Calculated properties

r²SCAN run on underdense amorphous InGaZnO4 of density 5.24 g/cm³, O atom (bonded to 2 In and 1 Ga; 3.17 Å from the defect) at an O vacancy holding one H (charge -1; as H on metal; the missing O was bonded to 1 In, 1 Ga and 1 Zn; nearest metals Zn at 1.6 Å, Ga at 2.1 Å, In at 2.7 Å, In at 3.6 Å and In at 3.7 Å) (remark: such values missed their lab check; a learned potential made the glass; metals trap two of the electrons, and in HSE06 such forms are almost never as stable as charge +1; includes a lasting rearrangement of the glass) finished: C_Q (e²qQ/h) of ¹⁷O = 4.72 MHz, asymmetry η_Q of the quadrupole coupling tensor = 0.81